DFT results

compound	system	functional	remark	ε_vert(+1→0) − E_VBM(a-In3GaZn2O8) [eV]	reorganisation energy released in charge state 0 after vertical charge transition from +1 [eV]	configuration coordinate displacement ΔQ for the +1/0 transition [amu^½ Å]
O interstitial near the amorphous HfO2/amorphous In3GaZn2O8 interface	5.4 Å deep in the amorphous In3GaZn2O8 measured from interface #2, number of bonds: 2 to O for charge +2 e, 2 to In and 1 to Zn for charge -2 e	HSE06	one site in one model; a metastable level; the glass itself may hold the carrier; its depth differs with its charge; this method missed its lab check; includes rebonding	3.05	2.43	15.5